Computed values

At the HSE06 on r2SCAN+rVV10 geometries level, TiO2 (structure type α-PbO2) with S-for-O substitution at a level of 1 S per 8 f.u. (stress-free, space group P1) (remark: not checked against measurements; functionals give different forms of the α-PbO2-type cell; the α-PbO2-type cell's phonons weren't tested) shows a computed band gap of 3.16 eV.